- Pt-Cu-In compound PtCu6In (P-6m2), pressure: 2.5 GPa: DFT-r2SCAN change in volume -1.543 %
- lead cadmium selenide Pb3CdSe4 (P4/mmm), under uniaxial strain of -4.5% in the [110] direction: DFT-PBEsol volume 26.1 Å³/atom
- Ba-Sr-La-In compound Ba5SrLa2In8 (I4/mmm), biaxially strained by -1% in the (100) plane: PET-OMat-S (machine-learned potential) energy relative to the unstrained cell 1.468 meV/atom, mean in-plane stress, positive in tension -0.657 GPa
- HfRu5Si4 (P4/mmm): DFT-r2SCAN density of states within about 0.2 eV of the Fermi level 0.278 states/eV per atom